Computed values

At the binary-encounter-Bethe (BEB) theory on G0W0 levels//ωB97X-D3(BJ) level, gaseous BCl(OtBu) (name: (tert-butoxo)chloroboron) (remark: not checked against measurements) shows an electron energy at which the ionization cross section peaks of 75 eV.